First-principles data

- AlN(10-10) with 1 ML NH2 atop surface Al and 1 ML H atop surface N (one per site), band of the antisymmetric N-H stretch of weakly hydrogen-bonded NH2 bonded to Al (6 modes per cell) at the reacting site before the step N-H* + HfCl4 → N-HfCl3* + HCl, cell area 0.9 nm²: rev-vdW-DF2 (remark: not checked against measurements) infrared intensity (per cell, field normal to the surface) 2.0 km/mol
- otherwise clean Si(001)-2×1, band of the bend of SiH bonded to three Si (4 modes per cell) at the reacting site before the step H* + H* → H2(g) (at the two atoms of one dimer (Si-H and Si-H)), 2.4 nm² cell: DFT-PBEsol (remark: not checked against measurements) infrared intensity (per cell, field normal to the surface) 0.1 km/mol
- (101)-oriented alpha-cristobalite SiO2 with 4.9 Q3 Si-OH surface sites per nm², band of the O-H stretch of OH bonded to Hf (the 2nd highest in wavenumber of 3 such; one mode per cell) at the reacting site before the step Hf-O-H* + SiH3(NiPr2) → Hf-O-SiH3* + HNiPr2 (earlier: HfCl4 binds at O-H and loses Cl as HCl, then H2O replaces the grafted group's Cl with OH, releasing HCl (three times)), cell area 1.6 nm²: rev-vdW-DF2 (remark: not checked against measurements) infrared intensity (per cell, field normal to the surface) 0.9 km/mol
- otherwise H-covered Ge(001)-2×1, with its top layer of Si, band of the bend of SiH bonded to Cl and two Ge (mixed with the wag of SiH2 bonded to two Ge; the lower in wavenumber of 2 such; one mode per cell) at the reacting site before the step Cl* + H* → HCl(g) (with both atoms from the first of two neighbouring top atoms that aren't dimerised (SiH-Cl and SiH-H); each site atom also has an outer H), cell area 2.6 nm²: DFT-PBEsol (remark: not checked against measurements; rough, from few k-points) infrared intensity (per cell, summed over both in-plane directions) 2000 km/mol
- hydroxylated α-Al2O3(0001) with a bridging OH density of 15.3 nm⁻², band of the bend of OH bonded to two Al (the 3rd highest in wavenumber of 4 such; 2 modes per cell) at the reacting site after the step O-H* + MoOCl4 → O-MoOCl3* + HCl, cell area 1.4 nm²: rev-vdW-DF2 (remark: not checked against measurements; the product may have lower forms; less sure, as it couples to atoms that were held) infrared intensity (per cell, field normal to the surface) 36 km/mol
- hydroxylated monoclinic HfO2(-111) slab carrying 2.3 bridging and 2.3 terminal OH groups per square nanometer, band of the antisymmetric C-H stretch of CH2 bonded to C and Zn (one mode per cell) at the reacting site after the step O-H* + ZnEt2 → O-ZnEt* + C2H6, cell area 1.3 nm²: r2SCAN+rVV10 (remark: not checked against measurements; the product may have lower forms) infrared intensity (per cell, field normal to the surface) 0.1 km/mol
- β-Si3N4(0001) with 6.0 NH2 and 6.0 NH per nm², band of the antisymmetric Si-N stretch of NH bonded to two Si (one mode per cell) at the reacting site after the step N-H* + SiH2I2 → N-SiH2I* + HI, 1.5 nm² cell: r2SCAN+rVV10 (remark: not checked against measurements; the product may have lower forms) infrared intensity (per cell, field normal to the surface) 100 km/mol
- H-terminated 4H-SiC(0001) (one H per surface Si atom), band of the Si-H stretch of SiH bonded to three C (5 modes per cell) at the reacting site before the step Si-H* + MoO2Cl2 → Si-MoO2Cl* + HCl, cell area 1.0 nm²: r2SCAN+rVV10 (remark: not checked against measurements) infrared intensity (per cell, field normal to the surface) 82 km/mol
- zinc-blende ZnS(110), with one H2S for each top Zn, a third of them split into SH and H, band of the torsion of SH bonded to Zn (mixed with the torsion of SH2 bonded to Zn; the lower in wavenumber of 2 such; one mode per cell), 1.2 nm² cell: r2SCAN+rVV10 (remark: not checked against measurements) infrared intensity (per cell, field normal to the surface) 0.1 km/mol
- Si0.5Ge0.5(100), with OH on each dimer's Si and H on its Ge, on alternate sides of the row, band of the bend of GeH bonded to three Si (mixed with the bend of GeH bonded to two Ge and Si; 2 modes per cell), 1.2 nm² cell: DFT-PBEsol (remark: not checked against measurements; one random arrangement of the alloy; rough, from few k-points) infrared intensity (per cell, summed over both in-plane directions) 340 km/mol